Simulation summary

| compound | case | method | d_min(Cl–Si), adsorbate Cl to surface Si [angstrom] |
|---|---|---|---|
| Cl(ads) on NiSi2(111) (Si termination, H precoverage 7.8 nm⁻²) | supercell area of 1.15 nm² | rev-vdW-DF2 | 2.10 |